Computed values

| crystal | symmetry | theory | remark | formation enthalpy [eV per atom] |
|---|---|---|---|---|
| silver pyrovanadate (Ag₄V₂O₇) | Pbca | HSE | it relaxed far from the starting structure | -1.37 |